{"formula": "FeCo₂Rh", "sg": "I4̄m2, #119", "case": "on the lattice of FeIr2Rh", "xc": "HISS", "DOS within ~0.2 eV of E_F [states/eV per atom]": 0.380, "spin polarisation near the Fermi level [%]": -45.33, "maximum local spin moment [μ_B]": 3.587}
{"formula": "TiNi₅Cu₂", "sg": "I4/mmm, #139", "case": "-0.8% biaxial strain in the (001) plane", "xc": "r²SCAN+rVV10", "remark": "doubtful: the average over energy may be far from the value at the Fermi level itself, and can even change the other way", "DOS within ~0.2 eV of E_F [states/eV per atom]": 0.701}
{"formula": "Cd4Sb2S", "sg": "I4/mmm", "case": "on the lattice of Ca4Sb2S", "xc": "LDA", "DOS within ~0.2 eV of E_F [states/eV per atom]": 0.534}
{"formula": "In₃Se₄", "sg": "R3̄m, #166", "case": "-2.4% uniaxial strain along [1-100]", "xc": "LDA", "DOS within ~0.2 eV of E_F [states/eV per atom]": 0.164}
{"formula": "NpRh₂Ge₂", "sg": "I4/mmm, #139", "case": "+3% uniaxial strain along [001]", "xc": "PBEsol+SOC", "DOS within ~0.2 eV of E_F [states/eV per atom]": 1.462, "maximum local spin moment [μ_B]": 3.327, "maximum absolute local orbital moment [μ_B]": 3.261}
{"formula": "Mn₂Ti₂CSi₂", "sg": "I4/mmm, #139", "xc": "GGA-PBEsol", "DOS within ~0.2 eV of E_F [states/eV per atom]": 0.738, "spin polarisation near the Fermi level [%]": -8.23, "Hill shear modulus [GPa]": 106.0, "polycrystalline Young's modulus (Hill) [GPa]": 269.6, "elastic stiffness c11 [GPa]": 402.6, "elastic stiffness c12 [GPa]": 129.9}
{"formula": "V₃S₂Te₄", "sg": "P3m1, #156", "case": "on the lattice of Nb3S2Te4", "xc": "vdW-DF", "DOS within ~0.2 eV of E_F [states/eV per atom]": 0.374, "spin polarisation near the Fermi level [%]": 47.01, "maximum local spin moment [μ_B]": 1.378}
{"formula": "Ta₃Fe₅", "sg": "Cmmm, #65", "xc": "LDA (VWN)", "DOS within ~0.2 eV of E_F [states/eV per atom]": 0.964, "spin polarisation near the Fermi level [%]": -30.09, "maximum local spin moment [μ_B]": 1.778}
{"formula": "Mn₃VRh₄", "sg": "Im3̄m, #229", "xc": "HISS", "DOS within ~0.2 eV of E_F [states/eV per atom]": 0.388, "spin polarisation near the Fermi level [%]": 4.28, "maximum local spin moment [μ_B]": 4.239}
{"formula": "Mg₅NiIn", "sg": "P4/mmm, #123", "xc": "GAM", "DOS within ~0.2 eV of E_F [states/eV per atom]": 0.406}
{"formula": "Mn₂Ni₃", "sg": "R3̄m, #166", "case": "-2.4% biaxial strain in the (10-10) plane", "xc": "r²SCAN", "remark": "doubtful", "DOS within ~0.2 eV of E_F [states/eV per atom]": 1.191, "maximum local spin moment [μ_B]": 1.694}
{"formula": "Ag₄In₃Sn₂Sb", "sg": "P3m1, #156", "xc": "SCAN", "DOS within ~0.2 eV of E_F [states/eV per atom]": 0.372}